{"compound": "Cs₂AlGaC₄O₁₂", "space_group": "P1̄", "method": "DFT-HSE06", "E_f [eV/atom]": -1.9}
{"compound": "Ti₆CoCu", "space_group": "I4/mmm", "method": "DFT-HSE06", "remark": "without LO-TO splitting", "highest-frequency Γ mode without LO–TO splitting [1/cm]": 289}
{"compound": "La₅TiSe₄", "space_group": "I4/m", "method": "PET-OMat-S (machine-learned potential)", "elastic modulus C44 [GPa]": 11.83, "VRH Poisson's ratio": 0.338, "polycrystalline P-wave velocity [km/s]": 3.662, "S-wave velocity of the polycrystalline material [km/s]": 1.811, "Debye temperature (elastic) [K]": 196.7}
{"compound": "WZnO₂", "space_group": "R3̄m", "method": "DFT-r2SCAN", "density ρ [g/cm³]": 9.743, "mean nearest-neighbor separation [Å]": 2.128, "a [Å]": 2.779, "unit-cell edge length c [Å]": 21.50, "average W-site bond length (6 nearest neighbors) [Å]": 2.090}
{"compound": "TaPt", "space_group": "Pmma", "method": "DFT-HSE06", "bulk modulus K [GPa]": 267}
{"compound": "NbPt", "space_group": "Pnma", "system": "cell parameters taken from NbCo", "method": "DFT-HSE06", "DOS near E_F (about ±0.4 eV) [states/eV per atom]": 0.457}
{"compound": "ZrSe₃", "system": "sheet, in-plane ε_xx = ε_yy = +2.4%", "method": "DFT-r2SCAN", "E_strained − E_unstrained [meV per atom]": 9.798, "average in-plane stress (tensile positive) [N/m]": 2.465}
{"compound": "Mg2MnCl6", "space_group": "C2/m", "system": "spins ferromagnetic", "method": "DFT (LDA)", "remark": "doubtful: it includes the strain energy of another functional's geometry", "E_f [eV/atom]": -2.0}